DFT results

| Formula | Case | Functional | Remark | Result |
|---|---|---|---|---|
| a C dangling bond (backed by three C, a C on a Si site of the top layer) near the interface of SiO2 on the polar faces of 4H-SiC (model 4) | 0.9 Å into the 4H-SiC from interface 1, the Si face, (0001), of 4H-SiC against SiO2, total charge 0, reaction: C-H → bare C + H on a nearby anion | HISS | one path at one site in one model; the same calculation in HSE06 missed its lab check | E<sub>TS</sub> − E<sub>IS</sub> 4.33 eV |
| unsaturated bond on a Si atom bonded to three O atoms, close to the interface of SiO<sub>2</sub> on Si<sub>0.75</sub>Ge<sub>0.25</sub>(110) strained to match Si | 4.3 Å into the amorphous SiO2 from interface 2, total charge 0, reaction: Si• + H2O → Si-OH + H | RPBE | one path at one site in one model; an end point may not be fully relaxed; not checked against measurements | E<sub>TS</sub> − E<sub>IS</sub> 0.04 eV; barrier height for the reverse reaction 0.47 eV; ΔE = E<sub>final</sub> − E<sub>initial</sub> -0.43 eV |
| •N≡Si2Ga center near the Si<sub>3</sub>N<sub>4</sub> interface with polar GaN surfaces | 1.3 Å into the amorphous Si3N4 from interface 1, the Ga face, (0001), of GaN against Si3N4, total charge +1, reaction: N-H + H on an anion → bare N + H2 | HISS | one path at one site in one model; the bonds that change differ from those named; more than one step, with one saddle converged; a lower spin state wasn't relaxed; no saddle lies above both ends; not checked against measurements | E<sub>TS</sub> − E<sub>IS</sub> 5.92 eV |
| SiO2 on Si(110) | Si dangling bond (backed by three Si, a centre of the Pb family) near the interface, 0.9 Å into the Si from interface 1, total charge 0, reaction: Si• + H2 → Si-H + H | RPBE | one path at one site in one model; the released atom ends up bonded, not free; the same calculation in HSE06 missed its lab check | E<sub>TS</sub> − E<sub>IS</sub> 1.08 eV; barrier height for the reverse reaction 0.97 eV; ΔE = E<sub>final</sub> − E<sub>initial</sub> 0.12 eV |
| an O vacancy near the interface of amorphous HfO2 on amorphous InGaZnO4 | 2.6 Å into the amorphous InGaZnO4 from interface 2, total charge 0, reaction: the O vacancy + H2 → 2 H on its cations | HISS | one path at one site in one model; not checked against measurements | E<sub>TS</sub> − E<sub>IS</sub> 0.62 eV; barrier height for the reverse reaction 1.36 eV; ΔE = E<sub>final</sub> − E<sub>initial</sub> -0.74 eV |
| a regular O atom near the interface of amorphous HfO2 on amorphous InGaZn4O7 | 0.8 Å into the amorphous HfO2 from interface 2, total charge +1, reaction: O-H → H on another O, sought towards the channel's middle | HSE06 hybrid DFT | one path at one site in one model; an end point may not be fully relaxed; may include a change elsewhere in the stack; not checked against measurements | E<sub>TS</sub> − E<sub>IS</sub> 0.16 eV; barrier height for the reverse reaction 0.19 eV; ΔE = E<sub>final</sub> − E<sub>initial</sub> -0.03 eV |
| regular O site near the interface between amorphous InGaZnO<sub>4</sub> and amorphous SiO<sub>2</sub> on top of it | 6.4 Å into the amorphous InGaZnO4 from interface 1, total charge +1, reaction: O-H → H on another O, sought towards the channel's middle | HISS | one path at one site in one model; the start is hardly a minimum; not checked against measurements | E<sub>TS</sub> − E<sub>IS</sub> 0.03 eV; ΔE = E<sub>final</sub> − E<sub>initial</sub> -0.35 eV |
| oxygen vacancy near the a-HfO<sub>2</sub>/a-SiO<sub>2</sub> interface | 2.7 Å into the amorphous HfO2 from interface 1, total charge +2, reaction: H in the O vacancy + H on a nearby anion → the vacancy + H2 | r2SCAN meta-GGA | one path at one site in one model; not checked against measurements | E<sub>TS</sub> − E<sub>IS</sub> 1.14 eV; barrier height for the reverse reaction 0.24 eV; ΔE = E<sub>final</sub> − E<sub>initial</sub> 0.90 eV |
| N dangling bond bonded to three Ga, close to the interface of SiO<sub>2</sub> on polar GaN faces | 0.9 Å into the GaN from interface 2, the N face, (000-1), of GaN against SiO2, total charge 0, reaction: N• + H2 → N-H + H | r2SCAN+rVV10 | one path at one site in one model; a higher saddle may be missing; not checked against measurements | E<sub>TS</sub> − E<sub>IS</sub> 1.11 eV; barrier height for the reverse reaction 1.49 eV |
| a Si dangling bond (backed by one Ge, one O and one Si) near the interface of HfO2/SiO2 on Si0.75Ge0.25(001) strained to Si | 0.6 Å into the Si0.75Ge0.25 from interface 1, the upper (001) face of Si0.75Ge0.25 against SiO2, total charge +1, reaction: Si-H + H on an anion → bare Si + H2 | HISS | one path at one site in one model; the reactants have a lower arrangement; the same calculation in HSE06 missed its lab check | E<sub>TS</sub> − E<sub>IS</sub> 0.32 eV; ΔE = E<sub>final</sub> − E<sub>initial</sub> 0.07 eV |
| an N vacancy near the interface of Si3N4 on the polar faces of Al0.25Ga0.75N | 5.9 Å into the Al0.25Ga0.75N from interface 2, the N face, (000-1), of Al0.25Ga0.75N against Si3N4, total charge +2, reaction: H in the N vacancy → the vacancy + H on a nearby anion | HISS | one path at one site in one model; not checked against measurements | E<sub>TS</sub> − E<sub>IS</sub> 2.52 eV; barrier height for the reverse reaction 2.14 eV; ΔE = E<sub>final</sub> − E<sub>initial</sub> 0.38 eV |